Calculated properties

Q: What does hybrid DFT (HSE06) give for B on Si's site next to interstitial F in diamond cubic Si (Fd-3m) (remark: shallow levels aren't counted)?
A: The only thermodynamically stable charge state is 0 e.

Q: What does hybrid DFT (HSE06) give for C on As's site next to Se on As's site in zinc-blende GaAs (F-43m) (remark: shallow levels aren't counted)?
A: The only thermodynamically stable charge state is 0 e.

Task: estimate the hybrid DFT (HSE06) result for Li on the Zn site neighboring Ga on the Zn site in ZnO (remark: shallow levels aren't counted).
Answer: only thermodynamically stable charge state 0 e

Task: estimate the hybrid DFT (HSE06) result for Si on Ga's site next to Si on Ga's site in wurtzite GaN (P63mc) (remark: shallow levels aren't counted).
Answer: only thermodynamically stable charge state 2 e